First-principles data

r2SCAN meta-GGA run on alpha-quartz SiO2 (P3221), B-on-Si substitution next to a missing O atom, charge state 0, C1 symmetry finished: mean B–O distance (defect B to 3 O neighbours) = 1.367 Å, total spin moment m_spin = 1 Bohr magnetons